Simulation summary

formula, space group, case, method, remark, ΔM_tot per vacancy [Bohr magnetons]
normal spinel magnesium gallate, -, neutral O vacancy defect (VO), DFT (r2SCAN), -, 0.00
orthorhombic BaTm2Te4, "Pnma, no. 62", neutral Te vacancy defect (VTe), r2SCAN+rVV10, unsure; 4f moments left out, 0.00
tetragonal TbMn2Ge2, "I4/mmm, no. 139", neutral Mn vacancy defect (VMn), DFT (r2SCAN), 4f moments left out, 3.8
monoclinic Na7Al2Sb5, "P2_1/m, no. 11", neutral Al vacancy defect (VAl), r2SCAN+rVV10, -, 1
tetragonal NaAlPo2, "I4/mcm, no. 140", neutral Al vacancy defect (VAl), r2SCAN+rVV10, -, 1.2
orthorhombic IrVO5, "Pnma, no. 62", neutral vanadium vacancy defect (Va_V), r2SCAN+U, -, 1.88
monoclinic ZrNb4, "C2/m, no. 12", neutral Nb vacancy defect (VNb), DFT (r2SCAN), -, 0.00
hexagonal ScMnGe, "P-62m, no. 189", neutral Mn vacancy defect (VMn), DFT (r2SCAN), -, 3.88
cubic Ti5Re24, "I-43m, no. 217", neutral Ti vacancy defect (VTi), DFT (r2SCAN), -, 0.00
tetragonal PbTi2SnO6, "P4mm, no. 99", neutral Pb vacancy defect (VPb), DFT (r2SCAN), -, 0.00
MgCdSe2, Pna21, neutral Cd vacancy, DFT (r2SCAN), -, 0.00
cubic Ba2ZnTeO6, "Fm-3m, no. 225", neutral O vacancy defect (VO), hybrid DFT (HSE06), -, 0.00